Calculated properties

* La6As2SbP3 (C2/m, monoclinic): PBEsol ΔEf -1.48 eV per atom
* MgRhZn (Imma): HSE06 ΔEf -0.51 eV per atom
* Ni2CuSn (I4/mmm, tetragonal): PBEsol ΔEf -0.17 eV per atom
* GaNbO4 (I-4, tetragonal): optB88-vdW (remark: doubtful: it includes the strain energy of another functional's geometry) ΔEf -2.44 eV per atom
* BaMgIn3 (I4mm, tetragonal): r²SCAN+rVV10 ΔEf -0.46 eV per atom
* Mo4S5Se3 (P3m1, trigonal): r²SCAN+D3(BJ) ΔEf -0.94 eV per atom
* InSn7 (I-42m, tetragonal): PET-OMAD-S (machine-learned potential) ΔEf -0.01 eV per atom
* K3Ag3P2 (R-3m, rhombohedral): vdW-DF3-opt2 ΔEf -0.35 eV per atom
* Ga5P4As (I-4m2, tetragonal): r²SCAN+SOC ΔEf -0.51 eV per atom
* AlPt (Pmma, orthorhombic): rev-vdW-DF2 (remark: doubtful: it includes the strain energy of another functional's geometry) ΔEf -0.93 eV per atom [expt.: AlPt (P213): formation enthalpy = -47.95 kcal/mol, or -1.04 eV/atom (298 K)]
* Cs2SnBrI3 (Immm): PBEsol ΔEf -1.36 eV per atom
* BaLaCu2As2 (P-3m1): PBEsol ΔEf -0.86 eV per atom
* Ba5Bi2OTe (P4/mmm, tetragonal): PBEsol ΔEf -1.54 eV per atom
* Y2Si2Se7 (C2/m, monoclinic): SevenNet-l3i5 (machine-learned potential) ΔEf -0.92 eV per atom
* NbCu2Pt (P4/mmm, tetragonal): PBEsol ΔEf 0.00 eV per atom
* MgMoO4 (Cmcm, orthorhombic): PBEsol ΔEf -2.37 eV per atom [expt.: MgMoO4 (C2/m): formation enthalpy = -2.466 eV/atom (298 K, EMF)]
* Rb3KS2 (P-4m2, tetragonal): SevenNet-l3i5+D3(BJ) (machine-learned potential) ΔEf -1.14 eV per atom
* AuCuAsO4 (I-4): MACE-MPA-0 (machine-learned potential) ΔEf -0.76 eV per atom
* MgZrF6 (C2/m, monoclinic): PBEsol ΔEf -3.69 eV per atom
* Fe3Al2Si (P4/mmm, tetragonal): PBEsol (remark: doubtful: it relaxed to a cell whose proportions differ from the given one's by over 8%) ΔEf -0.49 eV per atom
* TaNbW2BC (P1): PET-OMat-S (machine-learned potential) ΔEf -0.32 eV per atom
* LaScNb2O8 (I-4, tetragonal): PBEsol ΔEf -3.12 eV per atom
* WNbC2 (P31m, trigonal): r²SCAN+SOC ΔEf -0.09 eV per atom
* MgPb3S4 (C2/m, monoclinic): TM (remark: doubtful: it includes the strain energy of another functional's geometry) ΔEf -0.80 eV per atom